DFT results

1. Pd2SiGe [Pmc21], 1 + 1 superlattice: DFT (PBE) density 8.224 g/cc, ⟨dNN⟩ 2.485 Å, a-axis lattice constant 3.501 Å, b 6.275 Å, unit cell dimension c 5.763 Å, mean bond length at the Ge site for 8-fold coordination 2.654 Å
2. MoSeTe, atomically thin sheet, two layers, turned 180°, Te over a hollow: revPBE (remark: doubtful) electron affinity χ 4.66 eV
3. WSeTe, sheet, two layers, turned 180°, Te over Se: PW91 (remark: doubtful) ionization potential 5.23 eV
4. Sn2Pb2S2SeTe [Pm], 4 + 4 superlattice: DFT (PBE) (remark: doubtful: so small a gap may close between the k-points) calculated band gap 0.02 eV
5. TiGaAl2Sb4 [P-4m2]: r2SCAN meta-GGA calculated band gap 0.00 eV
6. intermetallic Ti₄CoNiCu₂ [P4mm], 1 + 1 superlattice: EAM (force field) G_VRH 35.75 GPa, VRH Young's modulus 97.20 GPa, maximum phonon frequency at Γ (simulation cell) 289.1 cm^-1, Hill-averaged Poisson ratio 0.360, longitudinal wave velocity of the polycrystalline aggregate 5.115 km/s, transverse sound velocity vt of the polycrystalline aggregate 2.395 km/s
7. WSSe, sheet, two layers, turned 180°, S over a hollow: DFT-LDA (remark: doubtful) ionization potential 4.64 eV
8. intermetallic Fe₂Co₂NiPt [P4mm], 1 + 1 superlattice: MACE-MPA-0 (machine-learned potential) G_VRH 75.03 GPa, VRH Young's modulus 198.6 GPa
9. Hf₂N₂IBr, atomically thin sheet: DFT-LDA (remark: doubtful) ionization potential 5.53 eV
10. PbSiGe2 [P3m1]: SCAN (remark: doubtful: it includes the strain energy of another functional's geometry) E_f 0.23 eV per atom
11. indium gallium aluminum phosphide (InGaAl₂P₄) [P4̄m2], 3 + 3 superlattice: DFT (PBE) reciprocal of the direction-averaged inverse hole effective mass 0.309 m₀
12. gallium aluminum oxide (GaAlO₃) [Cm]: DFT (PBEsol) a-axis lattice constant 12.07 Å, b 2.983 Å, unit cell dimension c 5.723 Å, density 4.806 g/cc, ⟨dNN⟩ 1.827 Å, β (conventional cell) 103.8 degrees
13. tungsten selenide (WSe₂), atomically thin sheet, two layers, parallel, Se over Se: HSE06 hybrid DFT (remark: doubtful: the step to a band edge, which was taken from another method's bands, may not hold here) ionization potential 5.50 eV
14. ZnMgCd₂SeTe₃ [Pmm2], 2 + 2 superlattice: DFT (PBE) reciprocal of the direction-averaged inverse hole effective mass 0.252 m₀
15. intermetallic HfZnCd [Imma], 1 + 1 superlattice: PET-OMat-S (machine-learned potential) E_f -0.01 eV per atom
16. barium strontium oxide (BaSrO₄) [Pmmn], 2 + 2 superlattice: rSCAN conduction-band effective mass 0.59 m₀
17. NbTaCN [Pmm2], 2 + 2 superlattice: r2SCAN+SOC DOS within ~0.4 eV of EF 0.505 states/eV per atom
18. Al₂Ga₂SiCO₂ [P3m1], 1 + 1 superlattice: DFT (PBEsol) E_f -0.61 eV per atom
19. Th2N2BrCl [P21/m], 2 + 2 superlattice: r2SCAN meta-GGA mean atomic volume 20.6 A^3/atom
20. PbSnSeTe [P4/mmm]: PET-MAD-S 1.6 (machine-learned potential) E_f -0.43 eV per atom
21. cesium lutetium sulfide (CsLuS₂) [R3̄m]: DFT (PBEsol) E_f -1.86 eV per atom
22. Ni₂Ti₂SiGe [R3m], 1 + 1 superlattice: RPBE reciprocal of the direction-averaged inverse hole effective mass 0.946 m₀
23. V₂TiHfC₂N₂ [P4/mmm], 2 + 2 superlattice: PET-OMat-S (machine-learned potential) E_f -0.96 eV per atom
24. In2Al2PNSb2 [P3m1], 2 + 2 superlattice: MACE-MPA-0 (machine-learned potential) E_f -0.12 eV per atom
25. CdPb₃Se₂S₂ [R3m], 2 + 2 superlattice: PBE0 calculated band gap 1.48 eV
26. magnesium antimonide (Mg₃Sb₂) [P3̄m1]: DFT (PBEsol) a-axis lattice constant 4.555 Å, unit cell dimension c 7.182 Å, density 4.071 g/cc, ⟨dNN⟩ 2.877 Å, mean bond length at the Sb site for 7-fold coordination 2.951 Å; vs observed: a = 4.573, c = 7.229 Å (D5_2), density 4.09 g/cm³
27. magnesium zinc oxide (MgZnO₂) [P6̄m2]: DFT (PBEsol) a-axis lattice constant 3.475 Å, unit cell dimension c 4.281 Å, density 4.513 g/cc, ⟨dNN⟩ 2.006 Å, mean bond length at the Zn site for 5-fold coordination 2.060 Å
28. zirconium sulfide (ZrS₂), atomically thin sheet: optB88-vdW E_f -1.72 eV per atom
29. manganese sulfide (MnS₂), atomically thin sheet, two layers, turned 180°, S over S: DFT-LDA calculated band gap 0.00 eV
30. indium manganese aluminum oxide (In₂MnAlO₆) [P3̄m1], 2 + 2 superlattice: r2SCAN meta-GGA calculated band gap 0.00 eV
31. WTaSe₂S₂ [P6̄m2], 2 + 2 superlattice: DFT-LDA (remark: doubtful: it includes the strain energy of another functional's geometry) E_f -0.91 eV per atom
32. intermetallic CoNiAl₂ [P4/mmm]: TPSS calculated band gap 0.00 eV